Calculated properties

Formula	Space group	Method	Result
tetragonal RbBa4Bi3O	I4/mcm, no. 140	r2SCAN+rVV10	calculated Kane energy parameter of the lowest vertical band-to-band transition 0.02 eV; calculated optical absorption edge minus bandgap 0.45 eV
tetragonal CsMoAsO6	P4_3, no. 78	r²SCAN	calculated Kane energy parameter of the lowest vertical band-to-band transition 0.22 eV